Calculated properties

formula  system  theory  remark  net s spin on the atom (in its PAW sphere) [electrons]  net p spin on the atom (in its PAW sphere) [electrons]
reduced-density amorphous InGaZnO₄ (ρ = 5.53 g cm⁻³)  O atom (neighbours In at 2.16 Å (which has 6 O), Zn at 2.21 Å (5 O), In at 2.24 Å (4 O), In at 2.25 Å (6 O); 3.24 Å from the defect) at an O vacancy holding one H (charge 0; as H on metal; the missing O was bonded to 1 In, 1 Ga and 1 Zn; nearest metals Ga at 1.7 Å, Zn at 2.2 Å, In at 2.6 Å, Zn at 3.1 Å and Zn at 3.5 Å)  LAK on r2SCAN geometries  a learned potential made the glass; this form is never the stable one in HSE06  0.006  0.063